Crystal	Space group	Case	Method	Remark	Result
(110) ZrCuTlSe$_{3}$ surface	Cmcm, orthorhombic	film 11.0 angstroms in thickness	HLE16	-	CBM depth below vacuum 5.06 eV
(110) Zn$_{2}$Rh$_{3}$Mo surface	P4/mmm, tetragonal	film 8.0 angstroms in thickness	BEEF-vdW	-	mean density of states in a window of roughly ±0.2 eV centred on E$_{F}$ 0.654 states/eV per atom
Pt$_{14}$VTa	P4/mmm, tetragonal	neutral vanadium-on-Pt antisite defect (site 5 of 5), 32-atom simulation cell	r²SCAN+D3(BJ)	doubtful	net magnetic moment of the simulation cell (spin only) 2.357 μB
RbMgSbBr6	P312	(11-20) surface, 7.1 Å film	HSEsol	-	IP 7.62 eV
Mo$_{4}$W$_{2}$Ta$_{3}$	P$\bar{3}$m1, trigonal	neutral Mo vacancy (next to 4 Ta and 4 W), 36-atom supercell, elemental reference states	HSE06	doubtful: it includes the strain energy of another functional's geometry	ΔE$_{f}$ 4.12 eV
AuNb$_{2}$Ta$_{3}$	P4/mmm, tetragonal	-	r²SCAN+SOC	-	mean density of states in a window of roughly ±0.4 eV centred on E$_{F}$ 0.935 states/eV per atom
GaAu$_{5}$Sr	I$\bar{4}$m2, tetragonal	-	PET-OMat-S (machine-learned potential)	without LO-TO splitting	highest Γ-point phonon frequency 160 1/cm
(100) ordered PbS$_{0.2}$Se$_{0.6}$Te$_{0.2}$ surface	I4mm, tetragonal	film 6.5 angstroms in thickness	HSE06	-	avg. NN distance r$_{NN}$ 2.761 angstrom; film thickness (nucleus to nucleus) 4.634 angstrom; separation of the closest pair of atoms 2.491 angstrom
InZnIrBa	R3m, rhombohedral	-	r2SCAN	-	lattice parameter along the a axis 4.458 angstrom; cell parameter along the c axis 18.24 angstrom
PdIr$_{2}$Zr	P4/mmm, tetragonal	neutral Pd-on-Zr antisite defect, 32-atom simulation cell	HSEsol	-	mean density of states in a window of roughly ±0.4 eV centred on E$_{F}$ 0.623 states/eV per atom
(11$\bar{2}$0) Y$_{3}$Sb$_{2}$S surface	P$\bar{3}$m1, trigonal	film 12.5 angstroms in thickness	r2SCAN	-	work function φ 3.53 eV
(0001) BiCo$_{3}$La$_{3}$ surface	P6$_{3}$/m, hexagonal	film 10.6 angstroms in thickness	r2SCAN	-	work function φ 2.77 eV
dithallium tritelluride	C2/m, monoclinic	Sb on the Te site (4-fold site), on 1 of 18 sublattice sites	optB88-vdW	doubtful: it includes the strain energy of another functional's geometry	ΔE$_{sub}$ -0.03 eV
(11$\bar{2}$0) ZnAg$_{2}$La surface	R$\bar{3}$m, rhombohedral	film 11.4 angstroms in thickness	r²SCAN+SOC	-	mean density of states in a window of roughly ±0.2 eV centred on E$_{F}$ 0.779 states/eV per atom
1T-HfTe2	P-3m1	-	mBEEF	-	mean density of states in a window of roughly ±0.4 eV centred on E$_{F}$ 0.214 states/eV per atom
IrTi$_{6}$Ge$_{2}$	P$\bar{6}$2m, hexagonal	neutral Ge vacancy, 27-atom simulation cell	r2SCAN	-	mean outward relaxation of the nearest neighbours around the defect 0.026 angstrom; largest host-atom relaxation distance 0.166 angstrom
γ-titanium aluminide	-	As on the Al site, on 1 of 16 sublattice sites	r2SCAN	-	lattice parameter along the a axis 2.810 angstrom; cell parameter along the c axis 4.051 angstrom; avg. dopant–NN distance (12 neighbors) 2.822 angstrom; volume change per atom -0.421 %
ZrTa5Nb4	P4/mmm	-	r2SCAN	-	lattice parameter along the a axis 3.328 angstrom; cell parameter along the c axis 16.75 angstrom; density 12.24 g/cc; avg. NN distance r$_{NN}$ 2.856 angstrom; separation of the closest pair of atoms 2.802 angstrom
YZrSe3	P21/m	(010) surface, 5.7 Å film	r²SCAN+SOC	-	work function φ 4.29 eV
(100) In$_{4}$Cu$_{2}$Au surface	C2/m, monoclinic	film 7.1 angstroms in thickness	r²SCAN+SOC	doubtful: the k-mesh, or the interpolation on it, may be too coarse	work function φ 4.10 eV
BiTi	P4/nmm, tetragonal	two-dimensional (2D) nanosheet, layer number N = 1	rev-vdW-DF2	-	mean density of states in a window of roughly ±0.2 eV centred on E$_{F}$ 0.814 states/eV per atom
tantalum disilicide	P3$_{1}$12, trigonal	vanadium on the Si site, on 1 of 18 sublattice sites	SevenNet-l3i5 (machine-learned potential)	-	ΔE$_{sub}$ 0.97 eV
Zn$_{4}$Cd$_{2}$S$_{3}$Se$_{3}$	Pm, monoclinic	neutral Zn vacancy (site 2 of 4), 24-atom supercell, elemental reference states	optB88-vdW	doubtful: it includes the strain energy of another functional's geometry	ΔE$_{f}$ 3.34 eV
Ag$_{2}$Au$_{10}$Ca	P$\bar{1}$, triclinic	Mg on the Ag site, on 1 of 4 sublattice sites	GAM	doubtful: it includes the strain energy of another functional's geometry	ΔE$_{sub}$ -0.65 eV